Computed values

Task: estimate the PET-OMat-S (machine-learned potential) result for CdSnZn2Te4 in I-4 (remark: doubtful: the cell is unstable against strain in DFT).
Answer: VRH shear modulus G 7.39 GPa, Hill-averaged Young's modulus 20.67 GPa, elastic constant C11 47.19 GPa, elastic constant C12 29.51 GPa, elastic constant C13 28.58 GPa and elastic constant C33 40.70 GPa

Q: What does PET-MAD-S 1.6 (machine-learned potential) give for LaZn2AlGe in Imm2?
A: The VRH shear modulus G is 40.83 GPa, the Hill-averaged Young's modulus is 104.0 GPa, the ν_VRH is 0.274, the polycrystalline P-wave velocity is 4.565 km/s, the transverse sound velocity vt of the polycrystalline aggregate is 2.547 km/s and the θD^el is 313.8 K.

Q: What does PET-OMat-S+D3(BJ) (machine-learned potential) give for ordered CoPSe0.75S0.25 in R3?
A: The VRH shear modulus G is 114.7 GPa, the Hill-averaged Young's modulus is 275.8 GPa, the maximum zone-centre vibrational frequency of the computational cell is 431.4 cm-1, the ΔE_mix vs. P213 CoPS and P213 CoPSe is 11.08 meV per atom, the ν_VRH is 0.203 and the polycrystalline P-wave velocity is 6.971 km/s.

Q: What does MACE-MPA-0+D3(BJ) (machine-learned potential) give for RbZnP in P-6m2?
A: The VRH shear modulus G is 24.16 GPa, the Hill-averaged Young's modulus is 60.04 GPa, the elastic constant C11 is 104.6 GPa, the elastic constant C12 is 42.03 GPa, the elastic constant C13 is 10.80 GPa and the elastic constant C33 is 49.92 GPa.

Task: estimate the PET-OMat-S (machine-learned potential) result for PdNiIn2 in P4/mmm.
Answer: VRH shear modulus G 33.46 GPa, Hill-averaged Young's modulus 91.07 GPa, elastic constant C11 134.9 GPa, elastic constant C12 92.03 GPa, elastic constant C13 99.22 GPa and elastic constant C33 131.5 GPa

Task: estimate the PET-OMAD-S (machine-learned potential) result for Cu3PS4 in I-42m.
Answer: VRH shear modulus G 34.22 GPa, Hill-averaged Young's modulus 91.46 GPa, elastic constant C11 121.4 GPa, elastic constant C12 78.11 GPa, elastic constant C13 79.83 GPa and elastic constant C33 119.7 GPa

Q: What does PBEsol give for Y3RhIn2Al3 in P-62m?
A: The VRH shear modulus G is 55.63 GPa, the Hill-averaged Young's modulus is 137.2 GPa, the elastic constant C11 is 141.1 GPa, the elastic constant C12 is 45.80 GPa, the elastic constant C13 is 62.52 GPa and the elastic constant C33 is 149.1 GPa.

Task: estimate the MACE-MPA-0 (machine-learned potential) result for CdZn6Te7 in R3m.
Answer: VRH shear modulus G 18.54 GPa, Hill-averaged Young's modulus 48.74 GPa, elastic constant C11 73.41 GPa, elastic constant C12 30.99 GPa, elastic constant C13 26.05 GPa and elastic constant C33 80.90 GPa

Q: What does MACE-MPA-0 (machine-learned potential) give for Ga7N2P4As in R3m?
A: The VRH shear modulus G is 37.87 GPa, the Hill-averaged Young's modulus is 98.50 GPa, the elastic constant C11 is 132.6 GPa, the elastic constant C12 is 58.29 GPa, the elastic constant C13 is 50.07 GPa and the elastic constant C33 is 159.1 GPa.

Task: estimate the PET-OMat-S (machine-learned potential) result for NaSbS2 in Pm.
Answer: VRH shear modulus G 14.91 GPa, Hill-averaged Young's modulus 36.51 GPa, ν_VRH 0.224, polycrystalline P-wave velocity 3.472 km/s, transverse sound velocity vt of the polycrystalline aggregate 2.071 km/s and θD^el 233.6 K

Q: What does PET-MAD-S 1.6 (machine-learned potential) give for Ga2AlP2As in P3m1?
A: The VRH shear modulus G is 45.30 GPa, the Hill-averaged Young's modulus is 112.9 GPa, the elastic constant C11 is 143.2 GPa, the elastic constant C12 is 43.66 GPa, the elastic constant C13 is 34.70 GPa and the elastic constant C33 is 154.4 GPa.

Q: What does PET-MAD-S 1.6 (machine-learned potential) give for Au2InGaO4 in P-6m2?
A: The VRH shear modulus G is 39.68 GPa, the Hill-averaged Young's modulus is 109.3 GPa, the elastic constant C11 is 190.6 GPa, the elastic constant C12 is 97.26 GPa, the elastic constant C13 is 113.1 GPa and the elastic constant C33 is 382.6 GPa.

Q: What does MACE-MPA-0 (machine-learned potential) give for Sc2AuZn in P4/mmm?
A: The VRH shear modulus G is 37.44 GPa, the Hill-averaged Young's modulus is 95.88 GPa, the ν_VRH is 0.280, the polycrystalline P-wave velocity is 4.022 km/s, the transverse sound velocity vt of the polycrystalline aggregate is 2.222 km/s and the θD^el is 274.9 K.

Q: What does PET-OMat-S (machine-learned potential) give for MgCdHgSe3 in P3m1?
A: The VRH shear modulus G is 14.95 GPa, the Hill-averaged Young's modulus is 40.26 GPa, the elastic constant C11 is 68.60 GPa, the elastic constant C12 is 34.02 GPa, the elastic constant C13 is 29.31 GPa and the elastic constant C33 is 70.63 GPa.

Q: What does LDA give for ordered LiCd0.5Zn0.5Sb in R3m?
A: The VRH shear modulus G is 26.95 GPa, the Hill-averaged Young's modulus is 68.49 GPa, the elastic constant C11 is 90.18 GPa, the elastic constant C12 is 30.95 GPa and the elastic constant C13 is 27.48 GPa.

Q: What does PBEsol give for elpasolite Cs2KAlF6?
A: The VRH shear modulus G is 20.40 GPa, the Hill-averaged Young's modulus is 52.49 GPa, the elastic constant C11 is 74.62 GPa, the elastic constant C12 is 24.08 GPa and the elastic constant C44 is 17.68 GPa.